Task: estimate the PBEsol result for orthorhombic CoMnV₆ [Cmmm] (at 5 GPa).
Answer: density of states within about 0.4 eV of the Fermi level 0.837 states/eV per atom

Task: estimate the SCAN result for rhombohedral Sn₄P₅N₃ [R3].
Answer: density of states within about 0.4 eV of the Fermi level 0.200 states/eV per atom

Q: What does rev-vdW-DF2 give for trigonal Nb₃TiS₈ [P3̄m1]?
A: The density of states within about 0.4 eV of the Fermi level is 0.504 states/eV per atom.

Task: estimate the SOGGA result for monoclinic Pt₃ReS₈ [C2/m].
Answer: density of states within about 0.4 eV of the Fermi level 0.365 states/eV per atom

Q: What does r2SCAN give for trigonal VAl₃C₂P₂ [P3̄m1] (on the lattice of Ti3VC2P2)?
A: The density of states within about 0.4 eV of the Fermi level is 0.331 states/eV per atom.

Q: What does vdW-DF-cx give for monoclinic IrLa₄O₇ [C2/m] (at 6 GPa)?
A: The density of states within about 0.4 eV of the Fermi level is 0.243 states/eV per atom.

Task: estimate the LDA result for cubic LuB₁₂ [Fm3̄m].
Answer: density of states within about 0.4 eV of the Fermi level 0.073 states/eV per atom

Task: estimate the rev-vdW-DF2 result for hexagonal ReTa₃S₈ [P6̄m2] (+4.5% biaxial strain in the (0001) plane, other dimensions held).
Answer: density of states within about 0.4 eV of the Fermi level 0.631 states/eV per atom, energy relative to the unstrained cell 57.20 meV/atom and mean in-plane stress, positive in tension 10.12 GPa